DFT results

hexagonal FeCoAs [P-62m] was studied in rSCAN (remark: doubtful), where its energy of formation equals -0.08 eV per atom.
monoclinic C$_{22}$I$_{14}$ [C2/m] was studied in r2SCAN+D3(BJ), where its calculated band gap equals 1.14 eV.
tetragonal Ni$_{4}$Zn$_{3}$ [I4/mmm] was studied in r²SCAN, where its density of states within about 0.2 eV of the Fermi level equals 0.800 states/eV per atom, its shear modulus (Hill average) equals 59.55 GPa, its Young's modulus (Hill average) equals 158.7 GPa, its elastic constant C11 equals 253.9 GPa, its elastic constant C12 equals 78.84 GPa and its elastic constant C13 equals 142.7 GPa.
tetragonal Hf$_{3}$VNi$_{4}$ [P4/mmm] was studied in PBEsol, where its bulk modulus equals 168 GPa.